First-principles data

| Formula | expt. | Functional | Heat of formation [eV per atom] |
|---|---|---|---|
| B2 iron monosilicide | FeSi (P213): formation enthalpy = -80.33 kJ/mol, or -0.4163 eV/atom (298 K) | MACE-MPA-0 (machine-learned potential) | -0.52 |